{"formula": "orthorhombic IrCoZr", "sg": "Imma, orthorhombic", "xc": "r2SCAN meta-GGA", "nearest neighbours (Co–Co) [Å]": 2.45, "nearest neighbours (Co–Ir) [Å]": 2.54, "nearest neighbours (Zr–Co) [Å]": 2.90}
{"formula": "triclinic C₇H₁₀AgClN₂O₄", "sg": "P-1, triclinic", "xc": "r2SCAN+rVV10", "nearest neighbours (N–H) [Å]": 1.02, "nearest neighbours (C–H) [Å]": 1.08, "nearest neighbours (C–N) [Å]": 1.34, "nearest neighbours (O–Cl) [Å]": 1.44, "nearest neighbours (Ag–N) [Å]": 2.14}
{"formula": "monoclinic Cu₂BaH₄", "sg": "Cc, monoclinic", "xc": "r2SCAN meta-GGA", "nearest neighbours (Cu–H) [Å]": 1.66, "nearest neighbours (Ba–H) [Å]": 2.58}
{"formula": "orthorhombic Fe₁₀ScY", "sg": "Pmmm, orthorhombic", "xc": "r2SCAN meta-GGA", "nearest neighbours (Fe–Fe) [Å]": 2.42, "nearest neighbours (Sc–Fe) [Å]": 2.83, "nearest neighbours (Y–Fe) [Å]": 2.94}
{"formula": "monoclinic ZnCuGe₂O₆", "sg": "C2/c, monoclinic", "xc": "r2SCAN meta-GGA", "nearest neighbours (Ge–O) [Å]": 1.73, "nearest neighbours (Cu–O) [Å]": 1.91, "nearest neighbours (Zn–O) [Å]": 2.04}
{"formula": "monoclinic GaAu₃Ag₂", "sg": "C2/c, monoclinic", "xc": "r2SCAN meta-GGA", "nearest neighbours (Au–Ga) [Å]": 2.55, "nearest neighbours (Ag–Ag) [Å]": 2.82}
{"formula": "cubic BiLa₃O", "sg": "Pm-3m, cubic", "xc": "r2SCAN+rVV10", "nearest neighbours (La–O) [Å]": 2.52, "nearest neighbours (La–Bi) [Å]": 3.57}
{"formula": "monoclinic MnGeSe₃", "sg": "P2₁/m, monoclinic", "xc": "r2SCAN+rVV10", "nearest neighbours (Ge–Se) [Å]": 2.50, "nearest neighbours (Mn–Se) [Å]": 2.52}
{"formula": "SrPd3Ge", "sg": "Imma", "xc": "r2SCAN meta-GGA", "nearest neighbours (Pd–Ge) [Å]": 2.48, "nearest neighbours (Sr–Pd) [Å]": 3.12}
{"formula": "cubic CuBiF₆", "sg": "Fm-3m, cubic", "xc": "r2SCAN+U", "nearest neighbours (Cu–F) [Å]": 1.90, "nearest neighbours (Bi–F) [Å]": 2.21}
{"formula": "Sr3Rh2Bi4", "sg": "C2/m", "xc": "r2SCAN+rVV10", "nearest neighbours (Rh–Bi) [Å]": 2.69, "nearest neighbours (Sr–Rh) [Å]": 3.16, "nearest neighbours (Sr–Bi) [Å]": 3.39}
{"formula": "Ni15O16", "sg": "R-3m", "xc": "r2SCAN+U", "nearest neighbours (Ni–O) [Å]": 1.95}
{"formula": "monoclinic YCeNa₂Se₄", "sg": "P2/m, monoclinic", "xc": "r2SCAN+rVV10", "nearest neighbours (Y–Se) [Å]": 2.88, "nearest neighbours (Ce–Se) [Å]": 2.96, "nearest neighbours (Na–Se) [Å]": 2.99}
{"formula": "tetragonal InTi₃", "sg": "I4/mmm, tetragonal", "xc": "r2SCAN meta-GGA", "nearest neighbours (Ti–In) [Å]": 2.88, "nearest neighbours (Ti–Ti) [Å]": 2.88}
{"formula": "monoclinic V₂AuTe₆", "sg": "C2/m, monoclinic", "xc": "r2SCAN+rVV10", "nearest neighbours (V–Te) [Å]": 2.63, "nearest neighbours (Au–Te) [Å]": 2.65}
{"formula": "BaPdSn2", "sg": "R-3m", "xc": "r2SCAN meta-GGA", "nearest neighbours (Pd–Sn) [Å]": 2.78, "nearest neighbours (Ba–Sn) [Å]": 3.52}